Computed values

Calculations on Au substituting for Mg in intermetallic MgLaSn2 (space group #121) (sublattice concentration 1/8) with r2SCAN yield a mean density of states in a window of roughly ±0.4 eV centred on EF of 0.311 states/eV per atom.

Calculations on a (010)-oriented surface of intermetallic TaRu3Co2Al4 (space group #38) (8.4 Å thin film) with PBEsol yield a magnetic moment of 0.02 Bohr magnetons per atom.

With HSE12s, we obtain for a (010)-oriented surface of Hg2MgSSe2 (space group #36) (3.6 Å thin film) a calculated minimum vertical band gap of 2.420 eV.

Calculations on a neutral Ga vacancy (site 3 of 6) in InGa6P5As2 (space group R3m) (42-atom cell) with MS1 (remark: doubtful: the moment doesn't fit the electron count, so bands are partly filled on this k-mesh) yield a M_tot per cell of 0.625 μ_B and a largest on-site spin moment of 0.065 μ_B.

Calculations on intermetallic Ir3InAl2 (space group #123) with r2SCAN yield a unit-cell parameter a of 2.988 Å and a cell parameter along the c axis of 9.781 Å.

With HSE06, we obtain for the (110) surface of YAlO3 (space group Pmc21) (11.8 Å film) a mean nearest-neighbour distance of 1.888 Å, a film thickness t from the outermost nuclear positions of 11.05 Å and a shortest interatomic distance of 1.746 Å.

With r2SCAN, we obtain for a neutral Ru-site vacancy in intermetallic RuPtGa2 (space group #123) (32-atom cell, μi = μi(pure element)) a defect formation energy of 0.73 eV.

With r2SCAN, we obtain for a (010) film of TiRu3Al2 (about 13 Å thick ({110} on the underlying cubic axes)) a mean density of states in a window of roughly ±0.2 eV centred on EF of 0.753 states/eV per atom.

Calculations on Sb substituting for Si (4-fold site) in ScPt2Si2 (scandium platinum silicide) (space group #129) (sublattice concentration 1/16) with r2SCAN yield a mean density of states in a window of roughly ±0.4 eV centred on EF of 0.411 states/eV per atom.

Calculations on a (100)-oriented surface of Cd2S2Se3Zn3 (space group #44) (4.0 Å thin film) with HSE06 yield an EA of 3.23 eV.

With r2SCAN+D3(BJ), we obtain for a (100)-oriented surface of In4GaP5 (indium gallium phosphide) (space group #119) (8.2 Å thin film) a surface energy γ of 0.87 J m⁻².

With vdW-DF3-opt2, we obtain for a (110)-oriented surface of intermetallic CaAuZn3 (space group #63) (5.1 Å thin film) (remark: doubtful) a work function of 3.92 eV.

With HSE06, we obtain for AtBa2N2 (space group #15) (remark: doubtful: it includes the strain energy of another functional's geometry) a ΔEf of -1.04 eV atom⁻¹.

Calculations on intermetallic Cu6Zn (space group #148) with SevenNet-0 (machine-learned potential) yield a wavenumber of the lowest-lying optical phonon at the Brillouin zone centre (negative if imaginary) of 114.6 cm⁻¹.

Calculations on Y substituting for Pt in LT-GePtTi (sublattice concentration 1/8) with HSE06 yield a calculated largest eigenvalue gap in the neighborhood of the Fermi level of 0.242 eV and a calculated energy gap between occupied and unoccupied states of 0.000 eV.

Calculations on Pt6NbAl8 (space group Cm) (middle pair) with HSE06 (remark: doubtful: it includes the strain energy of another functional's geometry) yield an E_int of the pair (< 0 for attraction) of -0.832 eV.

With HSE06, we obtain for a (11-20)-oriented surface of KTlI2 (potassium thallium iodide) (space group #166) (12.3 Å thin film) a calculated bandgap energy of 3.55 eV.

With PBEsol, we obtain for Ru substituting for Co in Co3Ge2SiTi3 (space group #189) (x_Ru = 11.1%) (remark: doubtful) a M_tot per cell of 1.562 μ_B.

Calculations on an atomically thin sheet of CaPS3 (space group #12) (1 monolayer) with rev-vdW-DF2 yield an EA of 4.41 eV.

Calculations on intermetallic In5Sn (space group #155) with HSEsol yield a mean density of states in a window of roughly ±0.2 eV centred on EF of 0.441 states/eV per atom.

Calculations on the (010) surface of MnB4 (space group Pnnm) (10.7 Å film) with mBEEF (remark: doubtful) yield a mean density of states in a window of roughly ±0.2 eV centred on EF of 0.173 states/eV per atom and a spin polarization ratio near the Fermi energy of 8.53 %.

With BEEF-vdW, we obtain for a (10-11) film of Ir3Sn4 (about 7 Å thick, with Pb for the outermost Sn) (remark: doubtful) a mean density of states in a window of roughly ±0.2 eV centred on EF of 0.526 states/eV per atom.

Calculations on Cu substituting for Pt (next to 2 Mo, 6 Ni and 4 Pt) in intermetallic MoPt6Ni5 (space group #65) (sublattice concentration 1/18) with PBEsol yield a unit-cell parameter a of 3.786 Å, a b lattice parameter of 11.35 Å, a cell parameter along the c axis of 7.303 Å, an average of the 12 shortest interatomic distances from the doping site of 2.607 Å and a volumetric strain based on volume per atom of -0.754 %.

Calculations on Mn substituting for Co in MoCoGa (space group F-43m) (1 in 8) with PBEsol (remark: doubtful: the moment doesn't fit the electron count, so bands are partly filled on this k-mesh) yield a M_tot per cell of 0.524 μ_B and a largest on-site spin moment of 0.348 μ_B.